Solute Zr atoms in pentatitanium trisilicide [P63/mcm] (chemical-potential range limited by precipitation of the pure elements or by vacancies forming spontaneously, without other compounds as competing phases) was studied in RPBE on r2SCAN geometries (remark: the same calculation in r2SCAN missed its lab check; this route is in doubt), where its activation energy for Ti-vacancy-mediated diffusion at equilibrium under Ti-rich conditions, referenced to the most stable site equals 5.40 eV and its equilibrium activation energy for diffusion by the Ti vacancy mechanism, relative to its most stable site (Si-rich limit) equals 4.20 eV.